DFT results

hydroxylated α-cristobalite SiO2(101) (single silanols, 4.9 OH/nm²), band of the O-H stretch of OH bonded to In (2 modes per cell) at the reacting site before the step In-O-H* + HfCl4 → In-O-HfCl3* + HCl (earlier: InMe3 binds at O-H and loses Me as CH4, then H2O replaces the grafted group's Me with OH, releasing CH4 (twice)), in-plane cell area of 1.6 nm² by r2SCAN+rVV10 (remark: not checked against measurements) -> infrared intensity (per cell, field normal to the surface) 21 km/mol